Simulation summary

Q: What does DD-r2SCAN give for the point defect Cr_Zn in cubic ZnS (most favourable atomic arrangement for each defect charge) (remark: not checked against measurements)?
A: The relaxation volume at charge -1, Fermi level at the top of the valence band is 4.0 Å^3, the defect relaxation volume in charge state -1 at EF = E_CBM is -5.9 Å^3, the linear strain dependence of the formation energy under in-plane biaxial tension on (001), defect charge -1, Fermi level pinned at the valence band edge is -16 meV/% and the dE_f/dε (uniaxial stress ∥ [110], tensile ε > 0, q = -1, EF = E_VBM) is -8 meV/%.

Task: estimate the r²SCAN result for C on O's site next to La on Zr's site in HfZrO4 [Pc] (an ordered alloy, in its lowest form at each charge) (remark: not checked against measurements).
Answer: relaxation volume at charge -1, Fermi level at the top of the valence band 16.4 Å^3, defect relaxation volume in charge state -1 at EF = E_CBM 14.3 Å^3, linear strain dependence of the formation energy under in-plane biaxial tension on (001), defect charge -1, Fermi level pinned at the valence band edge -197 meV/% and dE_f/dε (uniaxial stress ∥ [100], tensile ε > 0, q = -1, EF = E_VBM) -86 meV/%

Task: estimate the r²SCAN result for a Ti_Ga-Li_Ga pair in monoclinic Ga2O3 (most favourable atomic arrangement for each defect charge) (remark: not checked against measurements).
Answer: defect relaxation volume for q = 0 2.7 Å^3

Task: estimate the HSEsol result for a carbon vacancy defect complexed with a vanadium substitutional on silicon in 4H-SiC (most favourable atomic arrangement for each defect charge) (remark: the spin is unsure; not checked against measurements).
Answer: defect relaxation volume for q = 0 -1.4 Å^3, dE_f/dε for biaxial strain in the (001) plane, tension positive, q = 0 -68 meV/%, dE_f/dε for uniaxial stress ∥ [100] (ε > 0 in tension, q = 0, min. over orientations) -61 meV/% and rate of change of the formation energy with uniaxial-stress tensile strain along [100], q = 0, highest value over orientations 41 meV/%